Crystal, Case, Theory, Mean distance to the closest neighbouring atom [Å], Slab thickness d between the centres of the outermost atoms [Å], Shortest interatomic distance [Å]
delta-HfN, "(001) facet, 9.1 Å thick", DFT (PBE), 2.196, 6.904, 2.114